Q: What does r2SCAN+rVV10 + harmonic transition-state theory on rescaled r2SCAN geometries and vibrations give for diffusion of interstitial Ar in AlCTi2 in P63/mmc (on the way Ar takes a site of Al and pushes that atom out, in the fastest direction, within the (001) plane, under 1 bar of Ar, as if the solution stayed dilute and no compound formed) (remark: not checked against measurements; one hop wasn't confirmed by a DFT saddle, so a barrier may be higher; a lower path may have been missed)?
A: The log10 of the permeability in atoms/(m s) (100 °C) is -70.2, the log10 of the permeability in atoms/(m s) (400 °C) is -32.0 and the log10 of the permeability in atoms/(m s) (800 °C) is -14.3.

Q: What does r2SCAN + Kubo-Greenwood on PBEsol geometries give for Sn randomly substituted for Si in CoSi2 in Fm-3m (2.9 defects per 100 lattice sites, i.e. 4% of the Si sublattice, static lattice, directionally averaged) (remark: the extrapolation to zero broadening is over 20% unsure)?
A: The residual resistivity is 4.1 μΩ cm and the residual resistivity per defect concentration is 1.4 μΩ cm per % of sites.

Q: What does RPBE//r2SCAN+rVV10 give for the reaction SiH4(g) + H* → SiH3* + H2(g) (exchange with a surface group; the molecule's Si atom gives one of its own H atoms to the leaving group, and takes the surface's) at a surface Si atom on (11-20)-oriented 4H-SiC with its surface capped by H atoms (1.07 nm² supercell) (remark: not checked against measurements; the saddle covers only part of the step)?
A: The activation barrier (from the adsorbed state) is 2.26 eV, the transition-state energy (relative to the separated reactants) is 2.36 eV, the reverse barrier (from the adsorbed products) is 1.86 eV and the overall barrier (largest rise from any state to a later one, desorption included) is 2.36 eV.

Task: estimate the PBEsol on HSE06 geometries result for Se_N in beta-N4Si3 (charge -2, spin 1/2, on the N site with 3 Si at a mean 1.74 Å, about C1 symmetry, nucleus: Si with 3 N at 1.78 to 1.85 Å and 1 Si at 2.45 Å, 3.03 Å from the atom with the most spin) (remark: this charge is never the stable one).
Answer: net spin on the atom (in its Voronoi cell) 0.094 electrons

Q: What does PBEsol give for the band of the rock of CH3 bonded to C (mixed with the N-C stretch of CH2 bonded to C and N; C-C stretch of CH3 bonded to C; the lower in wavenumber of 2 such; one mode per cell) at the reacting site before the step O-H* + (O)2Hf(NEtMe)2* → (O)3Hf(NEtMe)* + HNEtMe (earlier: Hf(NEtMe)4 binds at O-H and loses NEtMe as HNEtMe, then the grafted group loses NEtMe as HNEtMe to another O-H) on amorphous SiO2 with 4.1 OH per nm² (1.5 nm² cell) (remark: such values missed their lab check in r2SCAN+rVV10; one small patch, and a learned potential made the glass)?
A: The harmonic wavenumber is 863 cm-1.

Q: What does RPBE give for diffusion of the pair of substitutional Zn and a vacancy on Al sites along the Σ5 (310)[001] symmetric tilt grain boundary in L12 Al3Sc (remark: not checked against measurements)?
A: The segregation energy from the same defect in bulk Al3Sc (negative if bound) is -1.12 eV.

Q: What does r2SCAN+rVV10 give for a Si atom (in C5H16NSi2; bonded to N and 2 C, and to Pt of the surface) of reacted SiMe3(NHSiMe3) (split into C5H16NSi2 (on Pt) and CH3 (on Pt)) on Pt(111) (clean surface) (surface coverage 0.94 nm⁻²) (remark: other products may be lower)?
A: The bond length Si-N is 1.83 Å, the bond length Si-C is 1.88 Å, the bond length Si-Pt (to the surface) is 2.30 Å and the height above the adsorbate-free surface's top heavy atom is 2.3 Å.

Task: estimate the harmonic transition-state theory on optB88-vdW//rev-vdW-DF2 result for the reaction H2* → 2 H* on Mo(110) precovered with 1.7 PhMe per nm² (surface cell area 1.75 nm²) (remark: the same calculation in rev-vdW-DF2 missed its lab check on clean surfaces' barriers; the search may have missed a lower arrangement of the layer).
Answer: log10 of the forward rate constant in s⁻¹ (200 °C) 13.0, log10 of the forward rate constant in s⁻¹ (300 °C) 13.0, log10 of the forward rate constant in s⁻¹ (400 °C) 13.0, log10 of the backward rate constant in s⁻¹ (300 °C, per site at unit coverages) 4.3 and log10 of the reaction probability per collision from the gas (300 °C, if the layer doesn't block it) 0.0

Q: What does r²SCAN give for an O atom (bonded to 3 Ga; 2.06 Å from the defect) at an O vacancy (charge +2; the missing O was bonded to 3 Ga; nearest metals Ga at 1.6 Å, Ga at 2.5 Å, Ga at 2.7 Å, Ga at 3.2 Å and Ga at 3.3 Å) in Ga2O3 (amorphous) (remark: such values missed their lab check; a learned potential made the glass)?
A: The quadrupole coupling C_Q of ¹⁷O is 5.89 MHz and the field-gradient asymmetry η is 0.18.

Q: What does harmonic transition-state theory on rev-vdW-DF2 give for Ru(PF3)5* dissociation into Ru(PF3)4* and PF3* on I-precovered Ru(0001) (2.5 I/nm²) (surface cell area 1.59 nm²) (remark: this method missed its lab check on clean surfaces' barriers; an adsorbed state may be short-lived; the layer rearranges into a lower form than its reference; the layer has a lower arrangement that the search missed; the search may have missed a lower arrangement of the layer; the saddle is mainly another motion than the bond's breaking; further bonds break past the saddle)?
A: The log10 of the backward rate constant in s⁻¹ (300 °C, per site at unit coverages) is -18.6.

Task: estimate the r2SCAN+rVV10 result for GeH4 adsorbed on fluorinated rutile TiO2(110), with 5.2 terminal F and 5.2 bridging F per nm² (coverage 0.87 per nm², intact) (remark: the surface is metastable, as it has a lower form; at best metastable, as a reacted form is lower in r2SCAN+rVV10).
Answer: net Bader charge on the adsorbate 0.03 e and vacuum level shift on adsorption -0.04 eV

Task: estimate the rev-vdW-DF2 result for SiH2CH3* on Cl-precovered Ni-terminated δ-Ni2Si(100) (cell axes ordered b < a < c, 5.7 Cl per nm²) (surface cell area 1.05 nm²) (remark: the layer rearranges into a higher form than its reference, and a lower one may exist).
Answer: shortest bond from adsorbate Si to surface Ni 2.29 Å, shortest bond from adsorbate H to surface Ni 1.60 Å, C-H bond length within the adsorbate 1.10 Å, C-Si bond length within the adsorbate 1.87 Å and longest Si-H bond length within the adsorbate 1.69 Å

Task: estimate the r2SCAN on HSE06 geometries result for the Ti_Al–C_N center in AlN (charge +1, spin 1/2, about C3v symmetry, nucleus: N with 4 Al at 1.89 to 1.93 Å, 5.04 Å from the atom with the most spin) (remark: in a test radical the isotropic part was over 25% off the all-electron value).
Answer: isotropic ¹⁴N hyperfine coupling a 0.35 MHz and axial ¹⁴N hyperfine coupling b (A∥ = a + 2b) 0.38 MHz

Q: What does HSE06 on r2SCAN+rVV10 geometries give for calcium and titanium co-doped AlN, hexagonal BN-like polymorph with planarity enforced, 8.33% and 8.33% of cation sites respectively (on a wurtzite-phase (0001) template at -2% epitaxial strain, single quasirandom Al40Ca4Ti4N48 supercell) (remark: not checked against measurements)?
A: The highest filled level relative to the wurtzite film's (aligned at the anions) is 0.86 eV and the lowest empty level relative to the wurtzite film's (aligned at the anions) is 0.18 eV.

Task: estimate the rev-vdW-DF2 result for H2O(ads) on F-precovered Ir(211) with an F areal density of 14.6 × 10^14 cm⁻² (surface cell area 1.09 nm²) (remark: the layer has a lower arrangement that the search missed).
Answer: shortest bond from adsorbate O to surface Ir 2.10 Å and longest O-H bond length within the adsorbate 1.01 Å

Q: What does RPBE give for InAs in F-43m (in hydrostatic tension) (remark: not checked against measurements)?
A: The ideal hydrostatic tensile strength (first peak of the true stress) is 6.39 GPa and the engineering mean linear strain at the peak stress is 14 %.